compound	symmetry	functional	E$_{mix}$ (ref. NiAl and AgAl, both Pm$\bar{3}$m) [meV per atom]
cubic Ni$_3$AgAl$_4$	Im$\bar{3}$m, #229	PET-OMat-S (machine-learned potential)	51.55